Computed values

- TiN(111), with a full layer of O in the places of the next N, and H on one O in three, reaction O-H* + HfCp2Me2 → O-Hf(C5H5)Me2* + CpH (HfCp2Me2 = bis(cyclopentadienyl)dimethylhafnium), 0.93 nm² cell: RPBE//r²SCAN+rVV10 (remark: not checked against measurements) reaction energy (from the separated reactants to the adsorbed products) 0.42 eV, reaction energy (from the separated reactants to the separated products) 0.23 eV, desorption energy of the gaseous product -0.20 eV
- amorphous-phase Y2Si2O7, reaction Y-O + H2O → Y-OH + H-O of one molecule with one Y-O bond, lowest found in a search over such bonds: PBE0-D3(BJ) on r²SCAN+rVV10 geometries (remark: the same calculation in r2SCAN+rVV10 missed its lab check on reaction energies; a learned potential made the glass; the search is unsure in glasses with a metal; the attacked bond doesn't fully break) reaction energy (from the free gas and the empty glass, negative if favourable) -1.72 eV
- O2(ads) → 2 O(ads) on Ir(111) with 9.7 preadsorbed O atoms per nm², 1.03 nm² cell: rev-vdW-DF2 (remark: not checked against measurements; the layer rearranges into a higher form than its reference, and a lower one may exist; the search may have missed a lower arrangement of the layer) reaction energy (each species adsorbed separately) -1.13 eV
- adsorbate-free Si(001)-(2×1) with one P atom immediately below the reaction site, reaction BH3(g) → BH2* + H* (dissociative adsorption) at the two atoms of one dimer (bare Si and bare Si), 2.36 nm² cell: HSE06-D3(BJ)//r²SCAN+rVV10 (remark: not checked against measurements; its electronic state is in doubt) reaction energy (from the separated reactants to the product) -2.17 eV
- reaction Ta(NH2)* → Ta* + NH2* on N-terminated ε-TaN(10-11): rev-vdW-DF2 (remark: this method puts whole depositions too far uphill) reaction energy (each species adsorbed separately) 0.20 eV
- the reaction SiHI2* → SiI2* + H* on Ni/Si-terminated NiSi(010) (axes b < a < c): optB88-vdW//rev-vdW-DF2 (remark: not checked against measurements; a bond is so stretched that an adsorbate may be little more than its pieces) reaction energy (each species adsorbed separately) -0.76 eV
- hydroxylated monoclinic ZrO2 (-111) surface with a bridging OH density of 4.5 nm⁻², reaction C4H9S* + H2 → BuSH + H* at a full inhibitor layer of butanethiol (bound by BuSH + OH* → C4H9S* + H2O; 3.0 per nm²), 1.33 nm² cell: optB88-vdW//r²SCAN+rVV10 (remark: r2SCAN+rVV10 missed its lab check on layers' densities and losses; the reference surface relaxed to a lower form; the surface rearranged as it relaxed) reaction energy (from the separated reactants to the adsorbed products) 0.73 eV, reaction energy (from the separated reactants to the separated products) 2.05 eV, desorption energy of the gaseous product 1.32 eV
- amorphous Si3N4, surface groups: 4.3 NH2/nm² + 4.3 NH/nm², reaction [C5H9O2]* + Mo(CO)6 → [C5H9O2]Mo(CO)5* + CO at a full inhibitor layer of pivalic acid (bound by tBuCOOH + NH2* → C5H9O2* + NH3; 3.4 per nm²), 1.16 nm² cell: r²SCAN+rVV10 (remark: not checked against measurements; its edge-sharing tetrahedra may be unusually reactive; one patch of a glass that a learned potential made; the slab has a lower form) reaction energy (from the separated reactants to the adsorbed products) 1.34 eV, reaction energy (from the separated reactants to the separated products) 1.39 eV
- the reaction HCOO* → CO2* + H* on Mo(110): RPBE//rev-vdW-DF2 (remark: not checked against measurements) reaction energy (each species adsorbed separately) -0.12 eV
- bare W(110) slab, reaction [S]* + ZrCl4 → Cl* + [S]ZrCl3* at a full inhibitor layer of butanethiol (bound by BuSH → C4H9* + S* + ½ H2; 2.7 per nm²), 1.48 nm² cell: optB88-vdW//r²SCAN+rVV10 (remark: not checked against measurements) reaction energy (from the separated reactants to the adsorbed products) -0.81 eV, reaction energy (from the separated reactants to the separated products) 3.81 eV
- reaction AlCpI* → Al(Cp)* + I* on Al/Rh-terminated RhAl(110): RPBE//rev-vdW-DF2 (remark: this method puts whole depositions too far uphill) reaction energy (each species adsorbed separately) -1.05 eV
- amorphous-phase Si2N2O, reaction Si-O + HBr → Si-Br + H-O of one molecule with one Si-O bond, at one 1.64 Å bond picked as typical, with the attacked Si bonded to 1 O and 3 N, and the leaving O to 2 Si at an angle of 126° to the bond: r²SCAN+rVV10 (remark: this method missed its lab check on reaction energies; a learned potential made the glass; other bonds change too) reaction energy (from the free gas and the empty glass, negative if favourable) 1.46 eV
- reaction H2* → 2 H* on Al-terminated γ-TiAl(110): optB88-vdW//rev-vdW-DF2 (remark: not checked against measurements) reaction energy (each species adsorbed separately) -1.04 eV
- bond scission of adsorbed CH2NHCHC that gives CHNHCHC* and H* on nickel (111): optB88-vdW//rev-vdW-DF2 (remark: not checked against measurements) reaction energy (each species adsorbed separately) -0.16 eV
- RuAl(110) surface carrying 4.0 F atoms per nm² on its terrace, etch step *AlF2 + *F → AlF3(g) (the Al is an adatom, and takes F from the terrace), 1.00 nm² cell: RPBE//r²SCAN+rVV10 (remark: not checked against measurements; its electronic state is in doubt; r2SCAN+rVV10's magnetism here may be an artefact) reaction energy (to the separated products) 0.36 eV, reaction energy (to the adsorbed products, before desorption) -0.36 eV, desorption energy of the gaseous product 0.72 eV, reaction energy (to the adsorbed product in its lowest form found) -0.50 eV, desorption energy of the gaseous product (from its lowest adsorbed form found) 0.86 eV
- elementary step RuO3(OH)* + * → RuO3* + OH* on Ru(10-11): rev-vdW-DF2 (remark: this method puts whole depositions too far uphill; a bond is so stretched that an adsorbate may be little more than its pieces) reaction energy (each species adsorbed separately) -0.15 eV